Simulation summary

When Hf substituting for Mo (site 2 of 2) in WMo4Rh5 (P4/mmm) (25% Hf) is calculated with DFT (r2SCAN), the lattice parameter along the a axis is 2.775 angstrom, the average nearest-neighbor distance at the 12-coordinate dopant site is 2.827 angstrom and the atomic volume change ΔΩ/Ω_0 is 2.980 %. When S at the As position (site 1 of 2) in Al₄As₃Sb (#121) (substitution level 1/15) is calculated with DFT (r2SCAN), the lattice parameter along the a axis is 5.807 angstrom, the unit cell dimension c is 11.50 angstrom, the average nearest-neighbor distance at the 4-coordinate dopant site is 2.475 angstrom and the atomic volume change ΔΩ/Ω_0 is -0.691 %. We ran DFT (r2SCAN) on C at the Ga position in chalcopyrite CuGaSe₂ (substitution level 1/8) and found that its lattice parameter along the a axis is 5.571 angstrom, its unit cell dimension c is 10.96 angstrom, its average nearest-neighbor distance at the 4-coordinate dopant site is 2.179 angstrom and its atomic volume change ΔΩ/Ω_0 is -2.530 %. When Zr₃TiIn₃Se₈ (#166) is calculated with DFT (r2SCAN), the lattice parameter along the a axis is 7.491 angstrom and the unit cell dimension c is 23.98 angstrom. We ran DFT (r2SCAN) on VPd₁₄Al (#123) and found that its lattice parameter along the a axis is 5.509 angstrom and its unit cell dimension c is 7.752 angstrom. We ran r2SCAN+D3(BJ) on TaSn3SSe7 (P3m1) and found that its lattice parameter along the a axis is 3.723 angstrom and its unit cell dimension c is 24.77 angstrom. We ran DFT (r2SCAN) on LaF3 (P63/m) and found that its lattice parameter along the a axis is 6.261 angstrom and its unit cell dimension c is 3.886 angstrom. We ran DFT (r2SCAN) on Co₂Pt₂Cu (#44) and found that its lattice parameter along the a axis is 2.674 angstrom, its b is 3.643 angstrom, its unit cell dimension c is 13.41 angstrom, its calculated density is 14.54 g/cm^3, its mean distance to the closest neighbouring atom is 2.514 angstrom and its separation of the closest pair of atoms is 2.480 angstrom. We ran DFT (r2SCAN) on CaZnIn (Pnma) and found that its lattice parameter along the a axis is 7.449 angstrom, its b is 4.674 angstrom and its unit cell dimension c is 8.145 angstrom. When Cu substituting for Zn in CdZnI4 (P-4m2) (1 in 4) is calculated with r2SCAN+D3(BJ), the lattice parameter along the a axis is 4.224 angstrom, the unit cell dimension c is 12.78 angstrom, the average nearest-neighbor distance at the 4-coordinate dopant site is 2.594 angstrom and the atomic volume change ΔΩ/Ω_0 is -1.319 %. When PdAg₂ (#62) is calculated with DFT (r2SCAN), the lattice parameter along the a axis is 7.747 angstrom, the b is 2.804 angstrom, the unit cell dimension c is 9.186 angstrom, the calculated density is 10.72 g/cm^3, the mean distance to the closest neighbouring atom is 2.770 angstrom and the separation of the closest pair of atoms is 2.763 angstrom. We ran DFT (r2SCAN) on Ca at the La position in La₂Ni₂GeAs (#187) (substitution level 1/8) and found that its lattice parameter along the a axis is 4.129 angstrom, its unit cell dimension c is 8.439 angstrom, its average nearest-neighbor distance at the 12-coordinate dopant site is 3.175 angstrom and its atomic volume change ΔΩ/Ω_0 is -0.733 %.